bare Pt(111), ordered monolayer of the phosphonic acid C11H25O3P (R-PO(OH)2 → RPO3H* + ½ H2, R = undecyl), 4.28 molecules per nm², 2 per cell
functional: optB88-vdW on rev-vdW-DF2 geometries
remark: this kind of calculation missed its lab check; such changes were mostly too negative; noisy by about 0.05 eV
work-function modification Δϕ due to the coating: -1.83 eV

bare Al(111) surface, ordered monolayer of the thiol C12H23F3S (R-SH → RS* + ½ H2, R = 12,12,12-trifluorododecyl), grafting density 4.84 molecules/nm², 1 per simulation cell
functional: rev-vdW-DF2
remark: this kind of calculation missed its lab check; such changes were mostly too negative; a thicker slab binds a little more weakly
work-function modification Δϕ due to the coating: 0.61 eV

bare hexagonal La2O3(0001), ordered monolayer of the carboxylic acid C19H38O2 (R-COOH → RCOO* + H*, R = octadecyl, H* on a surface anion), 2.99 molecules per nm², 2 per cell
functional: optB88-vdW on rev-vdW-DF2 geometries
remark: this kind of calculation missed its lab check; such changes were mostly too negative; includes a rearrangement of the surface
change in work function after coating, taken as the vacuum-level step with band bending neglected: -0.87 eV

bare (11̄02)-oriented α-Al₂O₃ substrate, ordered monolayer of the sulfonic acid C10H5F17O3S (R-SO3H → RSO3* + H*, R = 1H,1H,2H,2H-perfluorodecyl, H* on a surface anion), grafting density 2.74 molecules/nm², 2 per simulation cell
functional: r2SCAN+rVV10 on rev-vdW-DF2 geometries
remark: this kind of calculation missed its lab check; such changes were mostly too negative
change in work function after coating, taken as the vacuum-level step with band bending neglected: 0.25 eV

bare AlN(10-10), ordered monolayer of the phosphonic acid C11H25O4P (R-PO(OH)2 → RPO3H* + H*, R = 11-hydroxyundecyl, H* on a surface anion), 4.32 molecules per nm², 2 per cell
functional: optB88-vdW on rev-vdW-DF2 geometries
remark: this kind of calculation missed its lab check; such changes were mostly too negative; protons moved, so the layer isn't quite the equation's product; the molecules pull a cation off the surface, and may etch it
change in work function after coating, taken as the vacuum-level step with band bending neglected: -0.02 eV

bare GaN(10-10), ordered monolayer of the sulfonic acid C12H26O3S (R-SO3H → RSO3* + H*, R = dodecyl, H* on a surface anion), 3.04 molecules per nm², 1 per cell
functional: rev-vdW-DF2
remark: this kind of calculation missed its lab check; such changes were mostly too negative
change in work function after coating, taken as the vacuum-level step with band bending neglected: -0.39 eV

bare Ag(111) surface, ordered monolayer of the amine C12H27N (R-NH2 → RNH2*, R = dodecyl), grafting density 4.63 molecules/nm², 1 per simulation cell
functional: optB88-vdW on rev-vdW-DF2 geometries
remark: this kind of calculation missed its lab check; such changes were mostly too negative; noisy by about 0.05 eV
work-function modification Δϕ due to the coating: -2.49 eV

bare Cu(110), ordered monolayer of the amine C10H6F17N (R-NH2 → RNH2*, R = 1H,1H,2H,2H-perfluorodecyl), 3.72 molecules per nm², 2 per cell
functional: rev-vdW-DF2
remark: this kind of calculation missed its lab check; such changes were mostly too negative; a thicker slab binds a little more weakly
work-function modification Δϕ due to the coating: -1.16 eV

bare Rh(111) surface, ordered monolayer of the amine C18H39N (R-NH2 → RNH2*, R = octadecyl), grafting density 4.6 molecules/nm², 2 per simulation cell
functional: optB88-vdW on rev-vdW-DF2 geometries
remark: this kind of calculation missed its lab check; such changes were mostly too negative; noisy by about 0.05 eV
work-function modification Δϕ due to the coating: -3.12 eV

clean NiAl(110), ordered monolayer of the carboxylic acid C11H5F17O2 (R-COOH → RCOO* + ½ H2, R = 1H,1H,2H,2H-perfluorodecyl), grafting density 2.47 molecules/nm², 2 per simulation cell
functional: BEEF-vdW on rev-vdW-DF2 geometries
remark: this kind of calculation missed its lab check; such changes were mostly too negative
work-function modification Δϕ due to the coating: -0.18 eV

clean RuAl(110), ordered monolayer of the alcohol C12H26O (R-OH → RO* + ½ H2, R = dodecyl), grafting density 3.99 molecules/nm², 1 per simulation cell
functional: BEEF-vdW on rev-vdW-DF2 geometries
remark: this kind of calculation missed its lab check; r2SCAN+rVV10's magnetism here may be an artefact; such changes were mostly too negative
work-function modification Δϕ due to the coating: -1.86 eV